Calculated properties

Within r2SCAN, the 197Au Mössbauer spectrum of tetragonal AuNiTi in I4mm is found to have a quadrupole splitting (QS) at the Au site of -2.00 mm/s, a principal EFG component V_zz at the Au site of -18.9 ×10²¹ V/m² and an EFG asymmetry parameter η at the Au site of 0.00.
Within r2SCAN+rVV10, the 197Au Mössbauer spectrum of Rb4CuAuP2 in C2/m is found to have a quadrupole splitting (QS) at the Au site of -6.34 mm/s, a principal EFG component V_zz at the Au site of -59.7 ×10²¹ V/m² and an EFG asymmetry parameter η at the Au site of 0.04.
The 197Au Mössbauer spectrum of monoclinic AuPt6Fe2 in C2/m was studied in r2SCAN, where its quadrupole splitting (QS) at the Au site equals -1.29 mm/s, its principal EFG component V_zz at the Au site equals -12.1 ×10²¹ V/m² and its EFG asymmetry parameter η at the Au site equals 0.15.
Within r2SCAN, the 197Au Mössbauer spectrum of tetragonal AuPdCa2 in P4/mmm is found to have a quadrupole splitting (QS) at the Au site of 0.14 mm/s, a principal EFG component V_zz at the Au site of 1.28 ×10²¹ V/m² and an EFG asymmetry parameter η at the Au site of 0.00.
Within r2SCAN, the 197Au Mössbauer spectrum of orthorhombic AuBaSeF in Cmme is found to have a quadrupole splitting (QS) at the Au site of -4.40 mm/s, a principal EFG component V_zz at the Au site of -38.8 ×10²¹ V/m² and an EFG asymmetry parameter η at the Au site of 0.66.
The 193Ir Mössbauer spectrum of monoclinic IrMgNaH4 in P21/m was studied in r2SCAN, where its quadrupole splitting (QS) at the Ir site equals -2.37 mm/s, its principal EFG component V_zz at the Ir site equals -15.3 ×10²¹ V/m² and its EFG asymmetry parameter η at the Ir site equals 0.22.
The 193Ir Mössbauer spectrum of orthorhombic IrNi14Mn in Amm2 was studied in r2SCAN, where its quadrupole splitting (QS) at the Ir site equals 0.24 mm/s, its principal EFG component V_zz at the Ir site equals 1.55 ×10²¹ V/m² and its EFG asymmetry parameter η at the Ir site equals 0.30.
Within r2SCAN, the 193Ir Mössbauer spectrum of tetragonal IrMgSc in I4mm is found to have a quadrupole splitting (QS) at the Ir site of -0.60 mm/s, a principal EFG component V_zz at the Ir site of -3.92 ×10²¹ V/m² and an EFG asymmetry parameter η at the Ir site of 0.00.